Calculated properties

crystal & space group & method & shear modulus G [GPa] & elastic modulus (E) [GPa] & observed \\
\hline
orthorhombic Hf$_2$Ta$_4$W$_2$N$_9$ & Amm2 & DFT (r2SCAN) & 152 & 383 & - \\
monoclinic MoTe$_2$O$_7$ & P2$_1$/c & r2SCAN+rVV10 & 26 & 64 & - \\
orthorhombic Cr$_2$Zr$_2$SiO$_{12}$ & Pbcn & DFT (r2SCAN) & 28 & 69 & - \\
La2Hf3N6 & C2/m & DFT (r2SCAN) & 99 & 248 & - \\
K2MgAu9 & P2/m & DFT (r2SCAN) & 28 & 74 & - \\
rhombohedral Sc$_5$Hf$_5$C$_2$N$_8$ & R$\bar{3}$m & DFT (r2SCAN) & 186 & 442 & - \\
tetragonal LiCd$_2$AlTe$_4$ & I$\bar{4}$ & DFT (r2SCAN) & 15 & 38 & - \\
tetragonal Ni$_3$Si (trinickel silicide) & I$\bar{4}$ & DFT (r2SCAN) & 59 & 161 & Ni3Si (Pm-3m): Young's modulus 139.3 GPa \\
LiMgGa3SiTe2Se6 & P1 & r2SCAN+rVV10 & 19 & 48 & - \\
trigonal TiRhZn & P$\bar{3}$m1 & DFT (r2SCAN) & 51 & 139 & - \\
2Ha-tantalum diselenide & - & DFT (r2SCAN) & 22 & 53 & - \\
tetragonal CaPd$_4$Al & P4/mmm & DFT (r2SCAN) & 50 & 131 & - \\